Simulation summary

RPBE//rev-vdW-DF2 run on Ni(PF₃)₄* → Ni(PF₃)₃* + PF₃* on I-precovered (3.9 nm⁻²) Ni/Si-terminated NiSi(111), supercell area of 1.54 nm² (remark: the reactant is unbound in this method, so this means little) finished: transition-state energy relative to the adsorbed reactant = 1.15 eV
rev-vdW-DF2 run on elementary step AlI₃* → AlI₂* + I* over Al/Rh-terminated RhAl(110) with 15.8 Al adatoms per nm², supercell area of 1.01 nm² (remark: this method missed its lab check on clean surfaces' barriers; the surface itself rearranges) finished: transition-state energy relative to the adsorbed reactant = 0.15 eV, transition-state level on the energy profile, with the gas-phase reactant as zero = -2.27 eV
RPBE//rev-vdW-DF2 run on elementary step Si₂Cl₆* → SiCl₂SiCl₃* + Cl* on the Si-precovered (15.8 per nm²) Si-terminated PtSi(011) surface, axes b < a < c, supercell area of 1.58 nm² (remark: the search may have missed a lower arrangement of the layer; DFT didn't follow the whole path; the reactant is unbound in this method, so this means little) finished: transition-state energy relative to the adsorbed reactant = 0.81 eV
RPBE//rev-vdW-DF2 run on dissociation of adsorbed CH₃CH(CH₃)OH into CH₃CH(CH₃)O* and H* on Ru(0001) bearing 2.9 trimethylenemethane per nm², 1.02 nm² cell, tmm: trimethylenemethane (remark: the reactant is unbound in this method, so this means little) finished: transition-state energy relative to the adsorbed reactant = 2.27 eV
r²SCAN+rVV10//rev-vdW-DF2 run on decomposition of surface-bound CH₃CH₂OH to surface-bound CH₂CH₂OH and H on Ir(111) with 2.9 coadsorbed PF₃ per nm², supercell area of 1.03 nm² (remark: the same calculation in rev-vdW-DF2 missed its lab check on clean surfaces' barriers) finished: transition-state energy relative to the adsorbed reactant = 0.58 eV, activation barrier for the back reaction starting from separately adsorbed products = 0.87 eV, transition-state destabilisation relative to the clean surface, both energies referenced to the gas (positive = less stable) = 0.01 eV
rev-vdW-DF2 run on dissociation of adsorbed Zr(C₂H₅)Cl₃ into Zr(C₂H₄)Cl₃* and H* on Al-terminated ZrAl₃(110) (D0₂₃ structure) (remark: this method missed its lab check; the barrier may be too low, as DFT didn't follow the whole path) finished: transition-state energy relative to the adsorbed reactant = 0.68 eV
r²SCAN+rVV10//rev-vdW-DF2 run on reaction Si₃H₈* → SiH₃SiH₂SiH₂* + H* on Si-terminated IrSi(011) (axes b < a < c) precovered with 8.9 Cl per nm², supercell area of 1.57 nm² (remark: the same calculation in rev-vdW-DF2 missed its lab check on clean surfaces' barriers; the saddle has no imaginary mode on a rigid slab; DFT didn't follow the whole path) finished: transition-state energy relative to the adsorbed reactant = 0.28 eV, activation barrier for the back reaction starting from separately adsorbed products = 2.06 eV
r²SCAN+rVV10//rev-vdW-DF2 run on AlI₃* → AlI₂* + I* on the Al-terminated Ni₂Al₃(101̄1) surface (remark: the same calculation in rev-vdW-DF2 missed its lab check; it probably has a faster way to split) finished: transition-state energy relative to the adsorbed reactant = 0.33 eV, transition-state level on the energy profile, with the gas-phase reactant as zero = -2.69 eV
rev-vdW-DF2 run on decomposition of surface-bound CH₃CH₂I to surface-bound C₂H₅ and I on Mo(110) with 2.7 coadsorbed CH₂CHCH₂ per nm², supercell area of 1.12 nm² (remark: this method missed its lab check on clean surfaces' barriers) finished: transition-state energy relative to the adsorbed reactant = 0.26 eV, activation barrier for the back reaction starting from separately adsorbed products = 2.26 eV, transition-state destabilisation relative to the clean surface, both energies referenced to the gas (positive = less stable) = 0.32 eV
RPBE//rev-vdW-DF2 run on transfer of one hydrogen atom from SiH₄* to the surface, leaving SiH₃*, on CoSi(100) (Co/Si-terminated, 4.3 preadsorbed PF₃/nm²), supercell area of 1.17 nm² finished: transition-state energy relative to the adsorbed reactant = 0.19 eV, activation barrier for the back reaction starting from separately adsorbed products = 0.07 eV, transition-state level on the energy profile, with the gas-phase reactant as zero = -0.02 eV
optB88-vdW//rev-vdW-DF2 run on transfer of one hydrogen atom from AlH(CH₃)₂* to the surface, leaving Al(CH₃)₂*, on NiAl(110) (Al/Ni-terminated, 7.5 preadsorbed CH₃/nm²), supercell area of 0.94 nm² (remark: the same calculation in rev-vdW-DF2 missed its lab check on clean surfaces' barriers; the layer rearranges into a lower form than its reference; an adsorbed state may be short-lived; the layer has a lower arrangement that the search missed; counts from the reactant's rearranged layer; the top may be too high, as its layer is in a higher form than the reactant's) finished: transition-state energy relative to the adsorbed reactant = 0.28 eV
RPBE//rev-vdW-DF2 run on reaction Rh(acac)(cod)* → Rh(cyclo[CCH2CH2CHCHCH2CH2CH])(acac)* + H* on Rh(211) precovered with 7.9 NH per nm², 1.78 nm² cell, acac: acetylacetonate, cod: 1,5-cyclooctadiene (remark: the surface itself rearranges; the layer rearranges into a higher form than its reference, and a lower one may exist; the reactant is unbound in this method, so this means little) finished: transition-state energy relative to the adsorbed reactant = 2.08 eV
r²SCAN+rVV10//rev-vdW-DF2 run on reaction Si2H6* → 2 SiH3* on Si-terminated MnP-type RhSi(011) (axes b < a < c) precovered with 12.6 Si per nm², supercell area of 1.58 nm² (remark: the same calculation in rev-vdW-DF2 missed its lab check on clean surfaces' barriers; the search may have missed a lower arrangement of the layer) finished: transition-state energy relative to the adsorbed reactant = 0.76 eV, activation barrier for the back reaction starting from separately adsorbed products = 1.94 eV, transition-state level on the energy profile, with the gas-phase reactant as zero = 0.34 eV
optB88-vdW//rev-vdW-DF2 run on reaction Mo(cyclo[CCHCHCHCH])(Cp)* → Mo(Cp)* + cyclo[CCHCHCHCH]* on Si-terminated hexagonal MoSi2(10-11) (remark: the same calculation in rev-vdW-DF2 missed its lab check; the saddle has no imaginary mode on a rigid slab) finished: transition-state energy relative to the adsorbed reactant = 0.33 eV
optB88-vdW//rev-vdW-DF2 run on surface step AlH(N(CH₃)₂)* → AlH* + N(CH₃)₂* on the Al/Ru-terminated RuAl(110) surface (remark: the same calculation in rev-vdW-DF2 missed its lab check) finished: transition-state energy relative to the adsorbed reactant = 1.04 eV
r²SCAN+rVV10//rev-vdW-DF2 run on reaction ScCp2Cl* → ScCp2* + Cl* on Al/Sc-terminated Al3Sc(111) precovered with 10.3 H per nm², supercell area of 2.03 nm² (remark: the same calculation in rev-vdW-DF2 missed its lab check on clean surfaces' barriers) finished: transition-state energy relative to the adsorbed reactant = 0.69 eV, transition-state destabilisation relative to the clean surface, both energies referenced to the gas (positive = less stable) = 0.70 eV
RPBE//rev-vdW-DF2 run on the reaction cyclo[C(CH)CHCHCHCH]* → cyclo[C(C)CHCHCHCH]* + H* on Si-terminated HfSi(210) (axes b < c < a) finished: transition-state energy relative to the adsorbed reactant = 0.86 eV
rev-vdW-DF2 run on the reaction Al(CH3)Cl* → Al(CH3)* + Cl* on Al/Cu-terminated η2-CuAl(001) (axes b < c < a) (remark: this method missed its lab check) finished: transition-state energy relative to the adsorbed reactant = 0.53 eV
RPBE//rev-vdW-DF2 run on reaction Ti(N(CH3)2)2Cl2* → Ti(N(CH3)2)Cl2* + N(CH3)2* on Si-terminated C54-TiSi2(111) precovered with 8.8 Si per nm², supercell area of 1.36 nm² (remark: DFT didn't follow the whole path; the reactant is unbound in this method, so this means little) finished: transition-state energy relative to the adsorbed reactant = 0.35 eV
r²SCAN+rVV10//rev-vdW-DF2 run on SiCl₄(a) → SiCl₃(a) + Cl(a) on Si-terminated t-WSi₂(112) predosed to a coverage of 12.1 O atoms/nm², supercell area of 1.24 nm² (remark: the same calculation in rev-vdW-DF2 missed its lab check on clean surfaces' barriers; the surface itself rearranges; the barrier may be too high, as the path starts above the reactants' lowest state; the layer rearranges into a higher form than its reference, and a lower one may exist; may include a further rebuilding of the surface; the barrier may be too low, as DFT didn't follow the whole path) finished: transition-state energy relative to the adsorbed reactant = 2.12 eV
optB88-vdW//rev-vdW-DF2 run on the reaction SiH3CH3* → CH3* + SiH3* on Ru/Si-terminated CsCl-type RuSi(110) precovered with 7.2 Cl per nm², 0.97 nm² cell (remark: the same calculation in rev-vdW-DF2 missed its lab check on clean surfaces' barriers; the layer rearranges into a higher form than its reference, and a lower one may exist; the barrier may be too high, as the path starts above the reactants' lowest state; the surface itself rearranges) finished: transition-state energy relative to the adsorbed reactant = 1.54 eV
optB88-vdW//rev-vdW-DF2 run on reaction Ta(cyclo[CCHCHCHCH])(Cp)* → Ta(Cp)* + cyclo[CCHCHCHCH]* on N-terminated ε-TaN(10-11) (remark: the same calculation in rev-vdW-DF2 missed its lab check; an adsorbate's ring lies on the surface, and has nearly left its metal; a much lower path may exist) finished: transition-state energy relative to the adsorbed reactant = 1.57 eV
RPBE//rev-vdW-DF2 run on elementary step AlI₃* → AlI₂* + I* over Al/Co-terminated CoAl(110) with 14.3 Al adatoms per nm², supercell area of 0.91 nm² finished: transition-state energy relative to the adsorbed reactant = 0.06 eV, transition-state level on the energy profile, with the gas-phase reactant as zero = -1.82 eV, transition-state destabilisation relative to the clean surface, both energies referenced to the gas (positive = less stable) = 0.16 eV
RPBE//rev-vdW-DF2 run on reaction TiBr4* → TiBr3* + Br* on Al-terminated γ-TiAl(110) precovered with 8.8 CH3 per nm², supercell area of 1.37 nm² (remark: the surface itself rearranges; the layer rearranges into a lower form than its reference; counts from the reactant's rearranged layer; the top may be too high, as its layer is in a higher form than the reactant's; the search may have missed a lower arrangement of the layer; may include a further rebuilding of the surface; the layer is metastable; only an estimate, as no saddle converged; the reactant is unbound in this method, so this means little) finished: transition-state energy relative to the adsorbed reactant = 1.19 eV
RPBE//rev-vdW-DF2 run on reaction Hf(N(CH3)2)2CpN* → Hf(N(CH3)2)CpN* + N(CH3)2* on Hf/N-terminated HfN(100) finished: transition-state energy relative to the adsorbed reactant = 0.53 eV
rev-vdW-DF2 run on loss of one H atom from adsorbed CH₃CH₂CH₂ to the Si/Ti-terminated Ti₅Si₃(0001) surface, leaving CH₃CHCH₂* and H* (remark: this method missed its lab check; the program warned about an electronic state) finished: transition-state energy relative to the adsorbed reactant = 0.86 eV
rev-vdW-DF2 run on reaction AlH(iPr-amd)* → Al(iPr-amd)* + H* on Co(0001), iPr-amd: N,N'-diisopropylacetamidinate (remark: this method missed its lab check) finished: transition-state energy relative to the adsorbed reactant = 0.28 eV
RPBE//rev-vdW-DF2 run on reaction AlH3(N(CH3)3)* → AlH3* + N(CH3)3* on Al/Ir-terminated IrAl(110) precovered with 3.9 Al per nm², supercell area of 1.02 nm² (remark: the surface itself rearranges; the barrier may be far too high, as the path may not begin at the reactant's lowest pose; only an estimate, as no saddle converged) finished: transition-state energy relative to the adsorbed reactant = 0.51 eV
r²SCAN+rVV10//rev-vdW-DF2 run on Co(PF₃)₄* dissociation into Co(PF₃)₃* and PF₃* on the Co/Si-terminated CoSi₂(110) surface (remark: the same calculation in rev-vdW-DF2 missed its lab check) finished: transition-state energy relative to the adsorbed reactant = 0.17 eV
optB88-vdW//rev-vdW-DF2 run on hydrogen transfer from CH₃C(O)CHCCH₂* to the Sc/Si-terminated ScSi(010) surface (c < a < b axis convention) to give CH₃C(O)CHCCH* and H* (remark: the same calculation in rev-vdW-DF2 missed its lab check) finished: transition-state energy relative to the adsorbed reactant = 0.93 eV, transition-state level on the energy profile, with the gas-phase reactant as zero = -2.92 eV
rev-vdW-DF2 run on Ti(CH₃)Cl₃* → TiCl₃* + CH₃* on Al₃Ti(110) with Al termination and a CH₃CH(CH₂)CH₃ precoverage of 3.6 per nm², supercell area of 1.4 nm² (remark: this method missed its lab check on clean surfaces' barriers; the barrier may be too high, as the path starts above the reactants' lowest state; the layer rearranges into a higher form than its reference, and a lower one may exist; a lower path may have been missed; DFT didn't follow the whole path) finished: transition-state energy relative to the adsorbed reactant = 1.13 eV, transition-state level on the energy profile, with the gas-phase reactant as zero = 0.58 eV